First-principles data

* Ga_Si point defect close to the interface of amorphous SiO2 on amorphous InGaZnO4, a-SiO2 side, 0.1 Å from interface 1, site with 4 O nearest neighbors: DFT (r2SCAN) (remark: one site in one model; shallow levels aren't counted) stable charge state at the VBM of amorphous InGaZnO4 0.00 e, stable defect charge for the Fermi level at the bottom of the conduction band of amorphous InGaZnO4 -1 e
* A-type lanthanum sesquioxide, defect pair of a nitrogen substitutional on oxygen and hydrogen at an interstitial site (N(O)–H(i)), charge +1, spin 1/2, on the O site with 6 La at a mean 2.73 Å, about C1 symmetry, nucleus: N with 1 H at 1.03 Å and 6 La at 2.78 to 2.92 Å, part of the defect and with the most spin: hybrid DFT (HSE06) (remark: this charge is never the stable one) integrated p spin density inside the atomic PAW sphere 0.524 electrons
* gallium mononitride (GaN), defect pair of a cadmium substitutional on gallium and beryllium at an interstitial site (Cd(Ga)–Be(i)), charge +1, atom: Be with 3 N at 1.60 to 1.67 Å and 5 Ga at 2.22 to 2.55 Å, part of the defect: PBEsol ΔSCF on r2SCAN geometries (remark: such values missed their lab check, which had only other elements) Be 1s BE shift referenced to the beryllium-on-gallium defect with charge -1 1.89 eV
* α-aluminum(III) oxide [R-3c], nickel at an interstitial site (Ni(i)), charge +3, spin 1/2, about Ci symmetry, nucleus: Al with 6 O at 1.80 to 1.98 Å and 1 Ni at 2.28 Å, 2.28 Å from the atom with the most spin, mean of 2 alike: r2SCAN on HSE06 geometries ²⁷Al quadrupolar coupling constant -1.14 MHz, integrated spin magnetization in the atom's Voronoi volume -0.002 electrons
* hydroxylated α-cristobalite SiO2(101) (single silanols, 4.9 OH/nm²), band of the O-H stretch of OH bonded to Ru (one mode per cell) at the reacting site after the step O-Ru(C5H5)* + H2O + H2O → O-Ru(OH)* + CpH + H2O (earlier: RuCp2 binds at O-H and loses Cp as CpH), A_cell = 1.6 nm²: DFT-PBEsol (remark: the product may have lower forms) average length of the bonds undergoing the stretching vibration 0.972 Å
* a-In–Ga–Zn–O with cation ratio In:Ga:Zn = 1:1:2, O atom (bonded to 4 Zn; 3.55 Å from the defect) at interstitial H (charge -1; as a hydroxyl; nearest metals Zn at 2.5 Å, Ga at 2.5 Å, Zn at 2.6 Å, Ga at 2.7 Å and Zn at 2.8 Å): DFT (r2SCAN) (remark: not checked against measurements; a learned potential made the glass; metals trap two of the electrons, and in HSE06 such forms are almost never as stable as charge +1; includes a lasting rearrangement of the glass; without the cell's charged background, about 0.2 eV higher per unit of positive charge; with the core hole its sign may differ) initial-state O 1s core-level binding energy shift relative to the O average in the defect-free film -0.25 eV, initial-state oxygen 1s core-electron binding energy minus that of the same atom without the defect 0.03 eV
* Hf0.5Zr0.5O2:(Al,P) in the polar Pca2₁ phase, on 3.12% and 3.12% of cation sites respectively, zero external stress, random alloy modelled by one Hf15Zr15AlPO64 SQS: r2SCAN+rVV10 effective coordination number (ECN) of Al 5.6, average bond length of Al 1.961 Å, effective coordination number (ECN) of Hf 6.4, average bond length of Hf 2.119 Å, effective coordination number (ECN) of Zr 6.5, average bond length of Zr 2.135 Å
* monoclinic ZrO2 [P21/c], N on O's site next to Y on Zr's site, charge +3, spin 1/2, on the O site with 3 Zr at a mean 2.09 Å, about C1 symmetry, nucleus: O with 1 N at 1.34 Å and 3 Zr at 2.28 to 2.58 Å, 1.34 Å from the atom with the most spin: PBEsol on HSE06 geometries isotropic ¹⁷O hyperfine constant A_iso -10.6 MHz, ¹⁷O anisotropic hfi parameter (A∥ − a)/2 -32.3 MHz, ¹⁷O NQCC -10.6 MHz, integrated spin magnetization in the atom's Voronoi volume 0.184 electrons
* molybdenum (Mo) [Im-3m], (100) cleavage with F occupying interstitial sites on the fracture plane, F coverage 2.52 atoms nm⁻² or 1 per 4 primitive 1×1 cells, no net cell charge, cleavage through a 1.58 Å interlayer gap: RPBE on rescaled r2SCAN geometries (remark: not checked against measurements; may be of another magnetic state) W_sep(with F) − W_sep(pure) per F atom for rigid cleavage -5.54 eV, critical stress σc for rigid cleavage, estimated at the r²SCAN peak-stress opening 25.6 GPa, relative change in peak traction compared with the pure crystal, estimated at the r2SCAN peak opening -31.0 %
* a-InGaO (In:Ga = 2:1), O atom (bonded to 3 Ga at 1.85 to 1.87 Å), melt-quench model no. 5, without defects: HSE06 on r2SCAN geometries (remark: such values missed their lab check; a learned potential made the glass) ¹⁷O quadrupole coupling constant (C_Q) 5.27 MHz
* aluminium nitride (AlN), defect pair of a magnesium substitutional on aluminum and a silicon substitutional on aluminum (MgAl–SiAl), charge +1, spin 1/2, about C1 symmetry, nucleus: N with 3 Al at 1.90 to 1.91 Å and 1 Mg at 2.24 Å, with the most spin: hybrid DFT (HSE06) ¹⁴N A-tensor eigenvalue of smallest magnitude -14.4 MHz, intermediate-magnitude principal value of the ¹⁴N hyperfine tensor -14.4 MHz, A(¹⁴N) principal value (largest in magnitude) 78.9 MHz, core polarisation term of the ¹⁴N isotropic HFCC -30.9 MHz
* a-GaZnO (Ga:Zn = 2:1), Zn atom (bonded to 4 O; 3.99 Å from the defect) at interstitial H (charge -1; as H on metal; nearest metals Ga at 1.6 Å, Ga at 2.5 Å, Ga at 2.9 Å, Ga at 3.0 Å and Ga at 3.2 Å): DFT (r2SCAN) (remark: not checked against measurements; a learned potential made the glass; usually not the lowest form at this charge; without the cell's charged background, about 0.2 eV higher per unit of positive charge; with the core hole its sign may differ) initial-state Zn 1s core-level binding energy shift relative to the Zn average in the defect-free film -0.53 eV, initial-state zinc 1s core-electron binding energy minus that of the same atom without the defect 0.06 eV
* CuCl(110), ligand transfer Cl* + Hdmae → dmae* + HCl (dmae = 2-dimethylaminoethoxide), which hands dmae to a top Cu atom (originally bonded to 3 Cl), 1.60 nm² cell: r2SCAN+rVV10 (remark: other bonds change too; the whole slab distorted, so it may not be the real surface) ZPVE correction to the adsorption energy before reaction 0 eV
* amorphous Ga-Zn oxide (Ga:Zn = 1:2), O atom (bonded to 4 Zn; 2.80 Å from the defect) at an O vacancy holding one H (charge -1; as H on metal; the missing O was bonded to 1 Ga and 3 Zn; nearest metals Zn at 1.7 Å, Ga at 1.9 Å, Zn at 1.9 Å, Zn at 2.0 Å and Zn at 3.5 Å): LAK on r2SCAN geometries (remark: such values missed their lab check; a learned potential made the glass; it may ionize in a larger cell; metals trap two of the electrons, and in HSE06 such forms are almost never as stable as charge +1) ¹⁷O quadrupole coupling constant (C_Q) -1.92 MHz
* RhCl(PF3)2* + B* → Rh(PF3)2* + BCl* over Rh(211) at an B precoverage of 11.2 per nm², lateral cell area: 1.78 nm²: harmonic transition-state theory on rev-vdW-DF2 (remark: this method missed its lab check on clean surfaces' barriers; the surface itself rearranges; a bond is so stretched that an adsorbate may be little more than its pieces; it may split as it lands; may be too fast, as any rise to the separated fragments isn't counted) log10 k_fwd (s⁻¹ per site, unit coverages) at 200 °C 4.0, log10 k_fwd (s⁻¹ per site, unit coverages) at 300 °C 5.6, log10 k_fwd (s⁻¹ per site, unit coverages) at 400 °C 6.7
* antiferrodistortive strontium titanium trioxide, tungsten substitutional on titanium (WTi), charge +1, spin 1/2, about C1 symmetry, nucleus: W with 6 O at 1.88 to 1.97 Å, part of the defect and with the most spin: hybrid DFT (HSE06) (remark: transition-metal guests' couplings missed their lab check; much of the isotropic part may be the PAW potential's error; the PAW potential made test molecules' isotropic parts too large; some of the distortion may be the host's own; the orbital term is left out, and may be large; the isotropic part lacks core polarization; in a test radical the isotropic part was over 25% off the all-electron value) isotropic hyperfine parameter a for ¹⁸³W -109 MHz